Calculated properties

adsorbate-free Mo (110) facet, surface Mo atom (bonded to 10 Mo, and to Cl and Mo of the adsorbate; level with the adsorbate-free surface's top heavy atom; one of 2 alike) beside intact adsorbed MoCl5, areal coverage of 0.89 per square nanometer by PBEsol ΔSCF on r²SCAN+rVV10 geometries (remark: its lab check passed, but had no case like this; may be in another magnetic state; at best metastable, as a reacted form is lower) => Fermi-referenced Mo 3d5/2 XPS binding energy calibrated to a single measured peak 227.64 eV, Mo 3d5/2 CLS relative to the substrate component -0.26 eV